Computed values

Within PBE, hexagonal Ta3AlC2 (P6_3/mmc) (uniaxial strain ∥ [0001]: +3%, transverse dimensions constant) is found to have a density of states within about 0.4 eV of the Fermi energy of 0.184 states/eV per atom.